With DFT (PBEsol), we obtain for KNaBaSn (F-43m) a heat of formation of -0.32 eV/atom. With r2SCAN meta-GGA, we obtain for Si7C (Pmm2) a cell volume per atom of 17.3 Å3/atom. With DFT (PBEsol), we obtain for Rb3SO4F (P-43m) a heat of formation of -2.11 eV/atom. Calculations on Zr2TiN (P63/mmc) with HSE06 hybrid DFT yield a cell volume per atom of 16.6 Å3/atom.